Calculated properties

## Mg<sub>3</sub>Pt<sub>4</sub>Al<sub>7</sub> intermetallic (C2/m)
r2SCAN results
N(E<sub>F</sub>) with SOC: 0.31 per eV per atom
binding energy per atom relative to free atoms (SOC included): 4.37 eV atom⁻¹

## VWRhIr intermetallic (I-4m2)
r2SCAN results
N(E<sub>F</sub>) with SOC: 0.74 per eV per atom
binding energy per atom relative to free atoms (SOC included): 6.33 eV atom⁻¹